Simulation summary

formula & space group & case & functional & remark & result \\
\hline
La$_{3}$ZnCd$_{2}$ & P4/mmm & - & HSE06 hybrid DFT & - & electronic density of states near the Fermi level (within about 0.2 eV) 0.905 states/eV per atom; Hill shear modulus 23.85 GPa; polycrystalline Young's modulus (Hill) 60.79 GPa; elastic constant C$_{11}$ 63.27 GPa; elastic constant C$_{12}$ 37.71 GPa; elastic constant C$_{13}$ 34.60 GPa \\
La$_{4}$Pd$_{2}$Zn$_{2}$BC & I4/mmm & - & r2SCAN meta-GGA & - & electronic density of states near the Fermi level (within about 0.2 eV) 0.571 states/eV per atom; Hill shear modulus 27.48 GPa; polycrystalline Young's modulus (Hill) 73.31 GPa; elastic constant C$_{11}$ 97.80 GPa; elastic constant C$_{12}$ 67.71 GPa; elastic constant C$_{13}$ 37.99 GPa \\
LaMn2SbAs & Cmcm & - & rev-vdW-DF2 & - & electronic density of states near the Fermi level (within about 0.2 eV) 0.690 states/eV per atom; near-E$_{F}$ spin polarization -7.45 %; highest spin moment of any atom 1.974 μB \\
ZnRh2In & Fm-3m & - & DFT-LDA & - & electronic density of states near the Fermi level (within about 0.2 eV) 0.310 states/eV per atom; average band velocity magnitude at E$_{F}$ 6.874 10⁵ m/s \\
VPd$_{2}$Au & P4/mmm & - & rev-vdW-DF2 & - & electronic density of states near the Fermi level (within about 0.2 eV) 0.877 states/eV per atom; average band velocity magnitude at E$_{F}$ 4.147 10⁵ m/s; Hill shear modulus 59.28 GPa; polycrystalline Young's modulus (Hill) 160.6 GPa; elastic constant C$_{11}$ 296.9 GPa; elastic constant C$_{12}$ 114.0 GPa \\
Sc$_{3}$IrGa$_{2}$AlGe$_{2}$ & Amm2 & - & MS-PBEl & - & electronic density of states near the Fermi level (within about 0.2 eV) 0.290 states/eV per atom \\
Hf2Nb2CN3 & Pmm2 & - & r2SCAN meta-GGA & - & electronic density of states near the Fermi level (within about 0.2 eV) 0.316 states/eV per atom \\
BaLaCuO$_{4}$ & I4mm & (001)-plane biaxial strain: +1% & r2SCAN meta-GGA & - & electronic density of states near the Fermi level (within about 0.2 eV) 0.247 states/eV per atom; strain energy 1.282 meV/atom; ⟨σ$_{∥}$⟩ (tension positive) 1.558 GPa \\
In2AlSb3 & Cm & - & HSE06 hybrid DFT & - & electronic density of states near the Fermi level (within about 0.2 eV) 0.353 states/eV per atom \\
CeFeGe3 & I4mm & +2% uniaxial strain along [001], other dimensions held & rSCAN & doubtful: the average over energy may be far from the value at the Fermi level itself, and can even change the other way & electronic density of states near the Fermi level (within about 0.2 eV) 0.960 states/eV per atom \\
PdGeSi & I4mm & - & OFR2 & - & electronic density of states near the Fermi level (within about 0.2 eV) 0.471 states/eV per atom; average band velocity magnitude at E$_{F}$ 8.137 10⁵ m/s \\
Ca$_{3}$PdAg$_{2}$ & P4/mmm & - & HSE06 hybrid DFT & doubtful & electronic density of states near the Fermi level (within about 0.2 eV) 0.443 states/eV per atom \\
Ga2NSb & Pmc21 & +2.4% uniaxial strain along [100] & HSE06 hybrid DFT & - & electronic density of states near the Fermi level (within about 0.2 eV) 0.111 states/eV per atom; strain energy 2.956 meV/atom; uniaxial stress σ (positive in tension) 2.308 GPa \\
Mg$_{2}$WPt$_{3}$ & P4/mmm & - & HSE06 hybrid DFT & - & electronic density of states near the Fermi level (within about 0.2 eV) 0.292 states/eV per atom \\
FrPtF$_{6}$ & R-3m & (0001)-plane biaxial strain: +2% & DFT (PBEsol) & - & electronic density of states near the Fermi level (within about 0.2 eV) 1.721 states/eV per atom; strain energy 0.977 meV/atom; ⟨σ$_{∥}$⟩ (tension positive) 0.275 GPa \\
Zr$_{2}$PdAuCu$_{2}$In$_{2}$ & P-4m2 & - & DFT (PBEsol) & - & electronic density of states near the Fermi level (within about 0.2 eV) 0.221 states/eV per atom; Hill shear modulus 41.69 GPa; polycrystalline Young's modulus (Hill) 113.9 GPa; elastic constant C$_{11}$ 221.9 GPa; elastic constant C$_{12}$ 72.70 GPa; elastic constant C$_{13}$ 132.6 GPa \\
MgY$_{2}$ScAs & P4/mmm & - & HSE06 hybrid DFT & - & electronic density of states near the Fermi level (within about 0.2 eV) 0.726 states/eV per atom; Hill shear modulus 36.57 GPa; polycrystalline Young's modulus (Hill) 90.38 GPa; elastic constant C$_{11}$ 142.6 GPa; elastic constant C$_{12}$ 9.56 GPa; elastic constant C$_{13}$ 17.80 GPa \\
CaMgGa$_{2}$Al & I-4m2 & - & DFT-LDA & - & electronic density of states near the Fermi level (within about 0.2 eV) 0.254 states/eV per atom \\
RbCo2P2 & I4/mmm & - & HSE06 hybrid DFT & - & electronic density of states near the Fermi level (within about 0.2 eV) 0.202 states/eV per atom \\
orthorhombic copper germanium selenide & Imm2 & (001)-plane biaxial strain: +0.5% & BEEF-vdW & - & electronic density of states near the Fermi level (within about 0.2 eV) 0.186 states/eV per atom; strain energy 0.211 meV/atom; ⟨σ$_{∥}$⟩ (tension positive) 0.310 GPa \\
CaNi$_{4}$GeP$_{2}$ & P4/mmm & - & MS-B86bl & - & electronic density of states near the Fermi level (within about 0.2 eV) 0.600 states/eV per atom \\
Zn3PdAg & C2/c & - & HSE06 hybrid DFT & - & electronic density of states near the Fermi level (within about 0.2 eV) 0.238 states/eV per atom \\
CrB-type vanadium monoboride & - & uniaxially strained by -0.8% along [010] & DFT-LDA & - & electronic density of states near the Fermi level (within about 0.2 eV) 0.306 states/eV per atom; average band velocity magnitude at E$_{F}$ 3.950 10⁵ m/s \\
YCuZnAl$_{2}$ & I4mm & - & SCAN & - & electronic density of states near the Fermi level (within about 0.2 eV) 0.358 states/eV per atom \\
Ta$_{3}$Ga & Pm-3n & - & r2SCAN meta-GGA & - & electronic density of states near the Fermi level (within about 0.2 eV) 1.273 states/eV per atom \\
SrAl & I4/mmm & using the BaAl cell parameters & DFT (PBEsol) & - & electronic density of states near the Fermi level (within about 0.2 eV) 0.684 states/eV per atom \\
molybdenum mononitride & P6$_{3}$/mmc & (11-20)-plane biaxial strain: -1.2% & DFT (PBEsol) & - & electronic density of states near the Fermi level (within about 0.2 eV) 0.374 states/eV per atom; strain energy 7.293 meV/atom; ⟨σ$_{∥}$⟩ (tension positive) -9.922 GPa \\
Y$_{2}$In & P6$_{3}$/mmc & [1-100] axis strained by +2.4%, remaining dimensions unchanged & vdW-DF3-opt2 & - & electronic density of states near the Fermi level (within about 0.2 eV) 1.402 states/eV per atom \\
B2 RhGa & Pm-3m & - & optB86b-vdW & - & electronic density of states near the Fermi level (within about 0.2 eV) 0.433 states/eV per atom; average band velocity magnitude at E$_{F}$ 4.624 10⁵ m/s; intraband plasma frequency ω$_{p}$ (isotropic average) 5.228 eV; orientation-averaged ρλ product 13.88 10⁻¹⁶ Ω m² \\
NiCuGa$_{2}$ & I-4m2 & - & r2SCAN meta-GGA & - & electronic density of states near the Fermi level (within about 0.2 eV) 0.325 states/eV per atom; average band velocity magnitude at E$_{F}$ 7.111 10⁵ m/s \\
MgPd$_{3}$Cu$_{2}$ & P-3m1 & - & HSE06 hybrid DFT & - & electronic density of states near the Fermi level (within about 0.2 eV) 0.158 states/eV per atom; Hill shear modulus 49.40 GPa; polycrystalline Young's modulus (Hill) 131.7 GPa; elastic constant C$_{11}$ 224.0 GPa; elastic constant C$_{12}$ 94.46 GPa; elastic constant C$_{13}$ 79.05 GPa \\
HfV$_{3}$Ga$_{2}$C$_{2}$ & P3m1 & using the HfV$_{3}$Al$_{2}$C$_{2}$ cell parameters & r2SCAN meta-GGA & - & electronic density of states near the Fermi level (within about 0.2 eV) 0.476 states/eV per atom \\